First-principles data

crystal; symmetry; case; theory; remark; result
α-cristobalite SiO2(101) slab with single (Q3) silanols at a coverage of 4.9 nm⁻²; -; "O atom (in C5H15N2O3Sn; bonded to 2 O) of the adsorbed product of the step O-SnMe(NMe2)2* + O3 → O-Sn(NMe2)2(OOOMe)* (earlier: SnMe(NMe2)3 binds at O-H and loses NMe2 as HNMe2), coverage 0.61 per nm²"; r2SCAN on r2SCAN+rVV10 geometries; "the product may have lower forms; less sure, as electrons probably drifted into a level that the hole pulls down"; "net Bader charge of the core-ionized oxygen atom, core-hole charge included 0.02 e; adsorbate Bader electron gain in the core-hole state (overstates charge transfer) 0.11"
alpha-GaN; -; Ca_Ga-P_N, net spin 1 μB at charge 0 and 0 μB at charge -1; HISS; "the pair isn't bound at some charges; such barriers missed their lab check, and real ones can be far lower"; "classical barrier for electron capture at charge state 0 (configuration-coordinate diagram) 1.65 eV; activation barrier for capture of an electron at charge 0, Marcus model 1.66 eV; ΔEb for h⁺ capture (Marcus), initial charge state -1 0.30 eV"
HfZrO4; Pc; Al on Hf's site next to Ta on Hf's site, polar orthorhombic phase, Hf and Zr in alternate (001) planes, charge -1, spin 1/2, about C1 symmetry, nucleus: Hf with 7 O at 2.04 to 2.26 Å, 3.78 Å from the atom with the most spin; PBEsol on HSE06 geometries; "hardly checked against measurements for such a metal; the isotropic part lacks core polarization"; "¹⁷⁷Hf Fermi contact hyperfine interaction 2.53 MHz; ¹⁷⁷Hf anisotropic hyperfine parameter b (A∥ = a + 2b) 0.54 MHz"
hydroxylated α-Al2O3(0001), with 5.1 terminal OH and 5.1 bridging OH per nm²; -; reaction O-H* + ZrCl4 → O-ZrCl3* + HCl (first ligand exchange), 1.37 nm² cell; r2SCAN+rVV10; other bonds change too; ΔZPE (adsorbed reactants → transition state) -0.02 eV
polar orthorhombic (Pca21) HfO2 with La on 6.25% of the cation sites and H on 3.12% of the anion sites; -; stress-free, one quasi-random Hf30La2O62H2 cell, uniform polarization reversal with oxygen crossing the cation planes, through Pbcm; DFT (LDA); not checked against measurements; "switching barrier Eb 155.0 meV per formula unit; energy difference between the reversed and initial states at fixed dopant positions -0.1 meV per formula unit; c-axis spontaneous polarization, half the polarization change on switching 66.2 μC/cm2"
rutile TiO2; P42/mnm; Ru on Ti's site, charge +3, spin 1/2, about Cs symmetry, nucleus: O with 3 Ti at 1.84 to 2.01 Å, 4.6 Å from the atom with the most spin, mean of 4 alike; r2SCAN on HSE06 geometries; -; "¹⁷O quadrupole coupling constant 1.46 MHz; spin-up minus spin-down electron count in the atom's Voronoi cell 0.003 electrons"
dehydrogenation of the ethyl ligand, Ru(C2H5)Cp(CO)2* → Ru(C2H4)Cp(CO)2* + H*, on Ru(0001) bearing 3.1 C2H5 per nm²; -; 1.59 nm² cell; harmonic transition-state theory on r2SCAN+rVV10//rev-vdW-DF2; "the same calculation in rev-vdW-DF2 missed its lab check on clean surfaces' barriers; the barrier may be too high, as the path starts above the reactants' lowest state; any barrier to entering the layer is left out; may be too fast, as any rise to the separated fragments isn't counted"; log10 of the reactive sticking coefficient at 300 °C, neglecting site blocking by the layer 0.0
c-Si; -; C_Si-N_Si, net spin 1 μB at charge 0 and 0 μB at charge -1; DFT (r2SCAN); -; "total mass-weighted distortion ΔQ (0/-1) 0.76 amu^½ Å; maximum atomic displacement between charge states 0 and -1 0.07 Å"
amorphous Al2O3 capacitor with TaN(001) electrodes; -; "Ta atom (bonded to 5 N at 2.18 to 2.72 Å and 1 Ta at 2.98 Å; 2.4 Å into the electrode from the electrode's outer plane) in a stack"; PBEsol ΔSCF on r2SCAN geometries; "atoms' shifts narrowly missed their lab check; one small model of the interface; the stack has a lower, rebuilt form"; "EB^F(Ta 4f, solid) − EB^V(Ta 4f, TaF5 gas) -12.01 eV; Ta 4f core-level shift relative to the mean binding energy inside the electrode -0.67 eV; ΔEB(Ta 4f, initial state) relative to the electrode interior mean -0.79 eV; total minus initial-state Ta 4f core-level shift, both referenced to the mean line inside the electrode 0.12 eV"
Ga-Zn-O in the amorphous phase (Ga:Zn at. ratio 1:2); -; "Zn atom (bonded to 4 O; 3.60 Å from the defect) at an O vacancy (charge +2; the missing O was bonded to 2 Ga and 1 Zn; nearest metals Zn at 2.8 Å, Ga at 2.9 Å, Ga at 3.0 Å, Zn at 3.0 Å and Ga at 3.3 Å)"; HSE06 on r2SCAN geometries; "such values missed their lab check; a learned potential made the glass; includes a lasting rearrangement of the glass; the sign means little, as η is near 1"; ⁶⁷Zn NQCC (C_Q) -21.0 MHz
O interstitial near the amorphous Al2O3/amorphous InGaZnO4 interface; -; 3.0 Å into the amorphous InGaZnO4 from interface 2, bonded to 1 In + 1 O + 1 Zn at charge 0, bonded to 1 Al + 2 In + 1 Zn at charge -2; DFT (r2SCAN); "one site in one model; the glass itself may hold the carrier; includes a wider rearrangement of the stack; not converged with the cell's size; its depth differs with its charge; the same calculation in HSE06 missed its lab check"; 0/-2 trap level above the valence band edge of amorphous InGaZnO4 0.49 eV
Al centre with 3 CH3CH(CH2)CH3 groups adsorbed at the Al/Ru-terminated (110) face of RuAl; -; -; RPBE//rev-vdW-DF2; the same calculation in rev-vdW-DF2 missed its lab check; "Ead (negative = bound) -0.14 eV; formation energy relative to Al(s), CH4(g) and H2(g) 9.51 eV"
HfO2/SiO2 on Si(110); -; "Hf atom (bonded to 7 O at 2.04 to 2.67 Å; 3.4 Å from the defect's centre; 2.3 Å into the amorphous HfO2 from the SiO2/HfO2 interface nearest the channel's upper face) at an O vacancy (charge +2; 3.5 Å into the amorphous HfO2 from the SiO2/HfO2 interface nearest the channel's upper face) in a stack"; HSE06 ΔSCF; "atoms' shifts narrowly missed their lab check; one small model of the interface; includes a wider rearrangement of the stack; atoms move off their sites; the defect has rebonded away from its first site; a final state kept from drawing electrons into an empty level; the frozen core made Hf's shifts 21% too large in test molecules"; Hf 4f XPS peak shift toward higher binding energy from the average position inside the amorphous HfO2 before the defect is introduced 1.33 eV
diamond-cubic Ge; Fd-3m; In on Ge's site next to a vacancy of Ge, at the measured lattice, charge 0, spin 1/2, about C2h symmetry, nucleus: Ge with 4 Ge at 2.45 to 2.46 Å, 8.22 Å from the atom with the most spin, mean of 2 alike; hybrid DFT (HSE06); "probably depends on the cell's size; sensitive to the k-mesh; the isotropic part lacks core polarization"; "isotropic ⁷³Ge hyperfine constant -6.66 MHz; ⁷³Ge axial hyperfine parameter b (defined by A∥ = a + 2b) -0.19 MHz"
a single Rh adatom on Mg(0001); -; -; DFT (PBEsol); the same calculation in r2SCAN+rVV10 missed its lab check on barriers; lowest hopping diffusion barrier 0.189 eV
reaction Al(N(CH3)2)2* → Al(N(CH3)2)* + N(CH3)2* on Al-terminated NiAl(100); -; -; harmonic transition-state theory on optB88-vdW//rev-vdW-DF2; the same calculation in rev-vdW-DF2 missed its lab check on barriers; "200 °C forward rate constant, log10(k/s⁻¹) 5.0; 300 °C forward rate constant, log10(k/s⁻¹) 6.5; 400 °C forward rate constant, log10(k/s⁻¹) 7.5; log10 of the reverse rate coefficient in s⁻¹ per surface site at 300 °C, for unit coverages of the reacting species 4.8"
SiC; P63mc; Li_i at a pure-edge threading dislocation with b = 1/3⟨11-20⟩, 4H polytype, Burgers vector 1/3⟨11-20⟩, line along [0001], glide plane (1-100), lowest core structure found, one defect per 10.1 Å of line; HSE06 on r2SCAN geometries; "the same calculation in r2SCAN missed its lab check in Si; the clean core has a lower form, which was corrected for; may not be converged with the cell's size; a better reconstructed core would probably bind less"; "segregation energy to the dislocation with EF at VBM + 0.97 eV, sign chosen so that positive means attraction 2.30 eV; segregation energy to the dislocation with EF at VBM + 1.89 eV, sign chosen so that positive means attraction 3.31 eV"
bare Cu(111); -; "N atom (in NH2; bonded to 2 H, and to 2 Cu of the surface) of the adsorbed product of the step NH3 → NH2* + H* (NH3 dissociates at a bond to H), coverage 1.14 per nm²"; r2SCAN on r2SCAN+rVV10 geometries; the product may have lower forms; "initial-state Bader charge of N (no core hole) -1.25 e; net Bader charge of the core-ionized nitrogen atom, core-hole charge included -1.23 e; adsorbate Bader electron gain in the core-hole state (overstates charge transfer) 0.55"
diffusion of the N vacancy along the Σ13 (320)[001] symmetric tilt grain boundary in rock-salt TiN; -; -; RPBE; not checked against measurements; energy change on moving the defect from bulk TiN to the boundary (negative if energetically favourable) -0.23 eV
bond cleavage in H2O* to yield OH* and H* on Rh(111) with an acetylacetonate adlayer of 1.9 ligands nm⁻²; -; 1.57 nm² cell, acac: acetylacetonate; rev-vdW-DF2; not checked against measurements; energy of reaction with all species adsorbed separately 0.22 eV
HfSiO4; I41/amd; F_O-V_O, charge -1, atom: F with 2 Hf at 2.06 to 2.21 Å, 1 O at 2.38 Å and 1 Si at 2.59 Å, part of the defect; PBEsol ΔSCF on r2SCAN geometries; such values missed their lab check, which had only other elements; F 1s core-level binding energy shift relative to substitutional F on the O site in charge state +1 -3.42 eV
clean (110) surface of RuO2; -; etch step CF4(g) → CF3 (on 1 Ru) + F (on 1 Ru), where the CF3 is held only through its F, with no bond from its C to the surface (CF4 breaking its C-F bond), 1.18 nm² cell; r2SCAN+rVV10; "not checked against measurements; r2SCAN+rVV10's magnetism here may be an artefact"; "energy barrier from the adsorbed state 1.55 eV; ETS relative to the separated reactants 1.03 eV; overall activation energy, taken as the largest climb from any state to a later one 1.55 eV"
aqueous cleavage of the Si-O bond of Si((CH2)3NH2)(OH)2-OSiH3 (a cluster model of a low-k film or a silane's monolayer) by water (helped by H3PO4); -; 3 further explicit waters, etchant at 1 mol/L, associative path; ωB97M-V/SMD//B3LYP-D4; "this method missed its lab check; in ωB97M-V/SMD it lies below a neighboring minimum, so is no barrier from that side"; ΔG_TS1 referenced to the separate reactants (Si–O bond making and H transfer, T = 25 °C) 32.7 kJ mol⁻¹
diffusion of the pair of substitutional C and a vacancy on N sites along the (11-21) twin boundary in WC-type TaN; -; -; RPBE; not checked against measurements; energy change on moving the defect from bulk TaN to the boundary (negative if energetically favourable) -1.31 eV